First-principles data

BaZr0.5Hf0.5O3/SrHfO3 heterojunction on SrHfO3(001) / a dielectric-dependent hybrid+SOC / VBO (first layer − the second layer) 0.101 eV / calculated band gap Eg of the first layer 5.489 eV / calculated band gap Eg of the second layer 6.437 eV
BaZr0.25Ti0.75O3/KTaO3 heterojunction on KTaO3(001) / a dielectric-dependent hybrid+SOC / VBO (first layer − the second layer) 0.166 eV / calculated band gap Eg of the first layer 3.459 eV / calculated band gap Eg of the second layer 3.775 eV
KTa0.5Nb0.5O3/YLuO3 on NdScO3(001) / a dielectric-dependent hybrid+SOC / VBO (first layer − the second layer) -0.282 eV / calculated band gap Eg of the first layer 3.246 eV / calculated band gap Eg of the second layer 6.363 eV
Ge/Zn0.6875Cd0.3125S0.8125Se0.1875 on Ge(110) / HSE06+SOC / VBO (first layer − the second layer) 1.885 eV / calculated band gap Eg of the first layer 0.716 eV / calculated band gap Eg of the second layer 2.455 eV
La0.5Bi0.5LuO3/Sr0.5Pb0.5ZrO3 heterojunction on La0.5Bi0.5LuO3(001) / a dielectric-dependent hybrid+SOC / VBO (first layer − the second layer) -0.213 eV / calculated band gap Eg of the first layer 3.986 eV / calculated band gap Eg of the second layer 4.438 eV
Ge/In0.25Ga0.75As heterojunction on GaAs(110) / HSE06+SOC / VBO (first layer − the second layer) 0.431 eV / calculated band gap Eg of the first layer 0.711 eV / calculated band gap Eg of the second layer 0.976 eV
LaScO3/BaTi0.25Ge0.75O3 heterojunction on BaTi0.25Ge0.75O3(001) / a dielectric-dependent hybrid+SOC / VBO (first layer − the second layer) 0.180 eV / calculated band gap Eg of the first layer 6.212 eV / calculated band gap Eg of the second layer 3.231 eV
β-Al1.5In0.25Ga0.25O3/β-Al0.75Ga1.25O3 heterojunction on β-Al1.5In0.25Ga0.25O3(−201) / a dielectric-dependent hybrid+SOC (remark: this method failed a lab check: barrier for holes) / VBO (first layer − the second layer) -0.012 eV
β-Ga2O3/β-Al0.25In0.25Ga1.5O3 heterojunction on β-Al0.5Ga1.5O3(−201) / a dielectric-dependent hybrid+SOC (remark: this method failed a lab check: barrier for holes) / VBO (first layer − the second layer) -0.118 eV